formula & space group & system & functional & remark & result \\
\hline
low-density non-crystalline InGaZnO$_{4}$ (mass density 4.75 g/cm³) & - & In atom (bonded to 5 O; 3.30 Å from the defect) at an O vacancy holding two H (charge 0; as two H on metals; the missing O was bonded to 2 In, 1 Ga and 1 Zn; nearest metals Zn at 2.0 Å, Ga at 2.4 Å, In at 2.5 Å, In at 2.5 Å and Ga at 3.3 Å) & HSE06 on r2SCAN geometries & such values missed their lab check, which had only other elements; a learned potential made the glass & nuclear quadrupole interaction constant C_Q(¹¹⁵In) 217 MHz \\
α-cristobalite SiO$_{2}$ (101) with silanol number α$_{OH}$ = 4.9 nm⁻² (single silanols) & - & Br atom (in Br2HHfO; bonded to Hf; one of 2 alike) of the adsorbed product of the step O-HfBr3* + H2O → O-HfBr2(OH)* + HBr (earlier: HfBr4 binds at O-H and loses Br as HBr), coverage 0.61 per nm² & HSE06 ΔSCF on r2SCAN+rVV10 geometries & not checked against measurements; the product may have lower forms & Br 3d5/2 core-electron binding energy shift (ΔCEBE) relative to Br bound to Hf in an isolated HfBr$_{4}$ molecule -1.67 eV \\
Ru(0001), with a quarter layer of O in hcp hollows (2×2) & - & C atom (bonded to 3 H and Si; one of 3 alike) of intact adsorbed SiMe3Cl, coverage 0.99 per nm² & PBEsol ΔSCF on r2SCAN+rVV10 geometries & not checked against measurements; at best metastable, as a reacted form is lower; the hole is probably overscreened in this small cell & BE(C 1s) + Φ(adsorbate-free surface) − BE(C 1s, C bonded to 3 H and Si in SiMe3Cl gas) -0.55 eV \\
clean m-HfO$_{2}$($\bar{1}$11) & - & etch step CH3Cl(g) → CH3 (on 1 O) + Cl (on 1 Hf) (CH3Cl breaking its C-Cl bond), 1.31 nm² cell & ωB97M-V//r2SCAN+rVV10 & not checked against measurements & binding energy of the reactant on the surface before reaction (negative if bound) -0.81 eV; reaction energy from the separated reactants to the product -2.03 eV \\
OH,H-co-terminated Si(100)-(2×1), one OH and one H per dimer, with same-side placement of every OH in the row & - & etch step (*Si)2(*SiH)Si(OH) + H2O(g) + H2O(g) → (*Si)(*SiH)Si(OH)2 + *SiH + H2O(g) (H2O breaking the Si-Si back bond, with a second H2O as the proton's relay), 1.18 nm² cell & ωB97M-V//r2SCAN+rVV10 with a CCSD(T) cluster correction & not checked against measurements & total co-adsorption energy of the two molecules in the initial state, negative for binding -1.20 eV; reaction energy from the separated reactants to the separated products -0.38 eV; reaction energy before product desorption, relative to the separated reactants -0.92 eV \\
β-Si$_{3}$N$_{4}$ & P6$_{3}$/m & complex of a C-on-N substitution and a C-on-Si substitution, charge -1, on the N site with 3 Si at 1.73 to 1.74 Å, atom: C with 1 C at 1.37 Å and 2 Si at 1.81 Å, part of the defect & HSE06 ΔSCF on r2SCAN geometries & such values missed their lab check & C 1s XPS chemical shift vs. C on the Si site (q = 0) -7.46 eV \\
gaseous MoFCl3 & - & name: trichlorofluoromolybdenum & B2GP-PLYP-D3(BJ)//ωB97X-D3(BJ) & the singlet is spin-contaminated, so the true gap is probably about twice this & electronic energy of the singlet state with respect to the triplet state 0.37 eV \\
Pt & - & Mo substitutional & RPBE & the same calculation in PBEsol missed its lab check & principal value of the isotropic elastic dipole tensor, P (positive = expansive) -0.9 eV \\
the reaction CH2CCH* + O* → CHCCH* + OH* on Mo(110) & - & - & rev-vdW-DF2 & not checked against measurements & reaction energy for separately adsorbed reactants and products 0.79 eV \\
Sn_Ni at the Σ5(310)[001] STGB in NiAl (CsCl structure) & - & 1.29 solute atoms per nm² & RPBE & not checked against measurements & segregation energy from the same sort of site in bulk NiAl (negative if bound) at the most stable site -1.67 eV \\
gas-phase dissociative ionization e⁻ + AlCl(OMe) → Al(OMe) + Cl⁺ + 2 e⁻ & - & - & PBE0-D3(BJ)//ωB97X-D3(BJ) & not checked against measurements & thermochemical onset at 0 K 16.04 eV \\
monoclinic ZrO$_{2}$($\bar{1}$11), hydroxylated (4.5 bridging OH per nm²) & - & MoO2Cl2 adsorbed on a full inhibitor layer of butanethiol (bound by BuSH + OH* → C4H9S* + H2O; 3.0 per nm²), less one molecule per cell,, 1.33 nm² cell & ωB97M-V//r2SCAN+rVV10 & not checked against measurements & energy of molecular adsorption, with negative values meaning bound -2.54 eV \\
H-atom loss on electron ionization of gaseous CoHCl (products: CoCl⁺ + H + 2 e⁻) & - & - & PBE0-D3(BJ)//ωB97X-D3(BJ) & not checked against measurements & thermochemical onset at 0 K 11.24 eV \\